Crystal	Space group	Case	Theory	Remark	Result
cubic ordered Mg0.75Hg0.25S	P-43m	-1.5% [001] uniaxial strain	r2SCAN meta-GGA	-	total energy per atom referenced to zero strain 0.497 meV/atom; tension-positive uniaxial stress -0.431 GPa
orthorhombic TiNiGe	Pnma	(001) in-plane biaxial strain of +1.5%, no out-of-plane cell relaxation	DFT (PBEsol)	-	total energy per atom referenced to zero strain 7.118 meV/atom; mean in-plane normal stress in the tension-positive convention 5.421 GPa
tetragonal SrHfO3	I4/mcm	+0.75% biaxial strain in the (110) plane	PET-OMat-S (machine-learned potential)	-	total energy per atom referenced to zero strain 1.762 meV/atom; mean in-plane normal stress in the tension-positive convention 2.673 GPa
rhombohedral CdIn2SnO6	R3	+3% axial strain along [1-100] at fixed cross-section	DFT (PBEsol)	doubtful: two programs disagree under PBEsol	total energy per atom referenced to zero strain 9.118 meV/atom
trigonal HfRuI6	P-31m	(0001) plane strained biaxially by -1.5%	rVV10	-	total energy per atom referenced to zero strain 1.724 meV/atom; mean in-plane normal stress in the tension-positive convention -0.540 GPa
wurtzite MgSe	P63mc	+2.4% biaxial strain in the (10-10) plane, other dimensions held	SOGGA11	-	total energy per atom referenced to zero strain 7.517 meV/atom; mean in-plane normal stress in the tension-positive convention 1.835 GPa
w-boron nitride	P63mc	+2.4% axial strain along [11-20] at fixed cross-section	r2SCAN meta-GGA	-	total energy per atom referenced to zero strain 9.488 meV/atom; tension-positive uniaxial stress 21.60 GPa
NaRb2TlF6	R-3	-2.25% biaxial strain in the (0001) plane, other dimensions held	r2SCAN meta-GGA	-	total energy per atom referenced to zero strain 5.512 meV/atom; mean in-plane normal stress in the tension-positive convention -2.459 GPa
Ba2InO3Br	P4/nmm	+2% biaxial strain in the (001) plane	PBEsol+D3(BJ)	-	total energy per atom referenced to zero strain 7.710 meV/atom; mean in-plane normal stress in the tension-positive convention 3.092 GPa
trigonal SnPt2S4Se2	P3m1	-3% [1-100] uniaxial strain	rVV10	-	total energy per atom referenced to zero strain 7.514 meV/atom; tension-positive uniaxial stress -3.675 GPa
Cu2InGaS4	I-4	+5.4% shear strain between [001] and [110]	r2SCAN meta-GGA	-	total energy per atom referenced to zero strain 8.198 meV/atom; stress in shear 2.442 GPa
rhombohedral silver aluminium sulfide	R-3m	(0001) plane strained biaxially by -1%	rev-vdW-DF2	-	total energy per atom referenced to zero strain 1.860 meV/atom; mean in-plane normal stress in the tension-positive convention -1.445 GPa
wurtz-stannite copper zinc silicon sulfide	-	(001) plane strained biaxially by -0.75%	DFT (PBEsol)	-	total energy per atom referenced to zero strain 1.080 meV/atom; mean in-plane normal stress in the tension-positive convention -1.321 GPa
tetragonal ordered Sc0.5Ga0.25Al0.25N	P4/mmm	(001) in-plane biaxial strain of +2.4%, no out-of-plane cell relaxation	PET-OMat-S+D3(BJ) (machine-learned potential)	-	total energy per atom referenced to zero strain 17.60 meV/atom; mean in-plane normal stress in the tension-positive convention 10.68 GPa
A15 V3Pt	Pm-3n	-1.5% [110] uniaxial strain	MEAM (force field)	-	total energy per atom referenced to zero strain 1.334 meV/atom; tension-positive uniaxial stress -2.049 GPa
trigonal YScAu2Ge2	P3m1	(0001) plane strained biaxially by +1.6%	r2SCAN meta-GGA	-	total energy per atom referenced to zero strain 7.459 meV/atom; mean in-plane normal stress in the tension-positive convention 3.705 GPa
monoclinic Mo3SSe4Te	Cm	(100) plane strained biaxially by -3.6%	GFN1-xTB (tight binding)	doubtful: it relaxed to a cell whose proportions differ from the given one's by over 8%	total energy per atom referenced to zero strain 20.43 meV/atom; mean in-plane normal stress in the tension-positive convention -5.166 GPa
rhombohedral ordered In0.6Ga0.4As	R3m	(0001) plane strained biaxially by +3%	DFT (PBEsol)	-	total energy per atom referenced to zero strain 16.86 meV/atom; mean in-plane normal stress in the tension-positive convention 3.321 GPa
rhombohedral ordered AlAs0.4P0.6	R3m	(0001) plane strained biaxially by +0.75%	GFN1-xTB (tight binding)	-	total energy per atom referenced to zero strain 1.077 meV/atom; mean in-plane normal stress in the tension-positive convention 1.050 GPa
Ta2Si	I4/mcm	-1.5% biaxial strain in the (001) plane	HSE06 hybrid DFT	doubtful	total energy per atom referenced to zero strain 7.792 meV/atom
trigonal Ga2NP	P3m1	(10-10) plane strained biaxially by +1.2%	r2SCAN meta-GGA	-	total energy per atom referenced to zero strain 3.354 meV/atom; mean in-plane normal stress in the tension-positive convention 2.850 GPa
rhombohedral cadmium hafnate	R-3	(10-10) plane strained biaxially by +0.8%	DFT (PBEsol)	-	total energy per atom referenced to zero strain 1.034 meV/atom; mean in-plane normal stress in the tension-positive convention 1.582 GPa
ScAuAg	I4mm	+2% uniaxial strain along [110]	PET-MAD-S 1.6 (machine-learned potential)	-	total energy per atom referenced to zero strain 3.691 meV/atom; tension-positive uniaxial stress 3.134 GPa
hexagonal cadmium telluride	-	(11-20) plane strained biaxially by +1%	SevenNet-l3i5 (machine-learned potential)	-	total energy per atom referenced to zero strain 1.152 meV/atom; mean in-plane normal stress in the tension-positive convention 0.507 GPa
Be4Se3O	P-43m	+2% uniaxial strain along [110]	r2SCAN meta-GGA	-	total energy per atom referenced to zero strain 2.958 meV/atom; tension-positive uniaxial stress 3.294 GPa
tetragonal iron disilicide	P4/mmm	(001) in-plane biaxial strain of -2.4%, no out-of-plane cell relaxation	PET-OMat-S (machine-learned potential)	-	total energy per atom referenced to zero strain 19.40 meV/atom; mean in-plane normal stress in the tension-positive convention -10.96 GPa
Al2PSb	P3m1	+1.5% uniaxial strain along [11-20]	r2SCAN meta-GGA	-	total energy per atom referenced to zero strain 1.784 meV/atom; tension-positive uniaxial stress 1.533 GPa
tetragonal Ba3Sc2Cu2O5S2	I4/mmm	-2.25% axial strain along [001] at fixed cross-section	r2SCAN+D3(BJ)-ATM	-	total energy per atom referenced to zero strain 2.870 meV/atom; tension-positive uniaxial stress -2.532 GPa
tetragonal Ba2Sr2P2O	I4/mmm	(001) plane strained biaxially by +2%	r2SCAN meta-GGA	-	total energy per atom referenced to zero strain 7.997 meV/atom; mean in-plane normal stress in the tension-positive convention 2.157 GPa
gallium arsenide	-	[110], [001] shear strain component = +1.5%	Tersoff (force field)	-	total energy per atom referenced to zero strain 0.621 meV/atom; stress in shear 0.588 GPa
orthorhombic ordered PtSe0.5S0.5	Fmmm	-2.25% axial strain along [100] at fixed cross-section	DFT (PBEsol)	-	total energy per atom referenced to zero strain 5.882 meV/atom; tension-positive uniaxial stress -4.294 GPa
stishovite (SiO2)	P42/mnm	-1% uniaxial strain along [100]	BKS (force field)	-	total energy per atom referenced to zero strain 1.241 meV/atom; tension-positive uniaxial stress -5.207 GPa